According to HISS, a niobium–vacancy defect pair (NbHf–VO) in monoclinic HfO$_{2}$ (on the O site with 4 Hf neighbours at a mean 2.20 Å, net spin 1 μB at charge -2 and 2 μB at charge -3, in a metastable form at charge -3) (remark: such barriers missed their lab check, and real ones can be far lower) has a classical barrier to electron trapping by the defect in charge state -2, from configuration-coordinate curves of 0.19 eV.
According to r2SCAN+rVV10, a gain peak (mostly the O-H stretch of weakly hydrogen-bonded OH bonded to Si) in the infrared difference spectrum (after less before, reacting groups only, field normal to the surface, 20 cm-1 line width) of the step O-H* + SiH2I2 → O-SiH2I* + HI on amorphous SiO$_{2}$ with 4.1 OH/nm² (1.5 nm² cell) (remark: such values missed their lab check in r2SCAN+rVV10; one small patch, and a learned potential made the glass; the product may have lower forms) has an ω$_{harm}$ of 3634 cm-1.
At the PBEsol with a finer k-mesh on r2SCAN+rVV10 geometries level, the short-circuited NbN(111)/Pca2_1-Hf$_{0.5}$Zr$_{0.5}$O$_{2}$(001)/NbN(111) heterostructure with each electrode terminated by its Nb plane (8 cation planes thick, ordered alloy, rock-salt NbN strained to fit the film, abrupt single-domain model, polarization counted from cubic fluorite) (remark: the same calculation in HSE06 missed its lab check; an electrode reconstructed; a band edge may be pinned at the Fermi level) shows an n-type Schottky barrier with polarisation pointing away from the interface of 0.79 eV, a Schottky barrier for electrons Φ$_{Bn}$ (P toward the contact) of 0.30 eV, a hole Schottky barrier height with polarization pointing away from the interface of 3.23 eV and a φ$_{Bp}$ at the interface where P points from the film into the electrode of 3.72 eV.
According to LAK on r2SCAN geometries, a Zn atom (neighbours O at 1.86, 1.87 and 1.89 Å; nearest metal Ga at 2.75 Å; 2.62 Å from the defect) at an O vacancy (charge +2; the missing O was bonded to 1 In and 2 Zn; nearest metals Zn at 2.6 Å, Zn at 2.7 Å, In at 3.1 Å, Zn at 3.5 Å and Ga at 3.6 Å) in a-InGaZnO$_{4}$ (cooling rate 270 K/ps) (remark: such values missed their lab check; a learned potential made the glass; includes a lasting rearrangement of the glass) has a ⁶⁷Zn NMR quadrupolar coupling parameter C_Q of 50.2 MHz and an asymmetry η$_{Q}$ of the quadrupole coupling tensor of 0.35.
According to r2SCAN+rVV10, (benzene)(1,3-cyclohexadiene)ruthenium adsorbed on a full inhibitor layer of aniline (bound by aniline → C6H6N* + ½ H2; 1.9 per nm²), less one molecule per cell, on bare Ru(0001) slab (1.57 nm² cell) (remark: not checked against measurements) has a ΔE$_{ads}$ for the molecularly adsorbed state (negative = stable) of -2.90 eV.
At the CCSD(T)//ωB97X-D3(BJ) level, the ligand-exchange pathway from MoOCl$_{4}$ + Al(C$_{2}$H$_{5}$)$_{3}$ to MoO(C$_{2}$H$_{5}$)Cl$_{3}$ + Al(C$_{2}$H$_{5}$)$_{2}$Cl in the gas phase (remark: not checked against measurements) shows a ΔH of reaction at 298 K of -113.0 kJ/mol.
According to PBEsol on HSE06 geometries, a niobium interstitial defect (Nb$_{\mathrm{i}}$) in diamond cubic Si (charge +1, spin 1, about C3v symmetry, nucleus: Si with 4 Si at 2.35 to 2.44 Å and 1 Nb at 2.75 Å, 2.75 Å from the atom with the most spin, mean of 3 alike) (remark: sensitive to the k-mesh; the isotropic part lacks core polarization) has a ²⁹Si a$_{iso}$ of -3.04 MHz and a ²⁹Si dipolar hyperfine coupling T (A∥ = a$_{iso}$ + 2T) of -5.15 MHz.
At the r2SCAN + a Boltzmann size-effect model level, CaNi$_{2}$Si$_{2}$ (I4/mmm) (averaged over orientations, single crystal with fully diffuse surfaces) (remark: not checked against measurements; its bulk resistivity comes from a calculation that missed its lab check) shows a thin-film resistivity at 295 K and 5 nm thickness of 22.3 micro-ohm cm, a thin-film resistivity at 295 K and 10 nm thickness of 17.7 micro-ohm cm, a thin-film resistivity at 295 K and 20 nm thickness of 15.2 micro-ohm cm and a thin-film resistivity at 295 K and 50 nm thickness of 13.8 micro-ohm cm.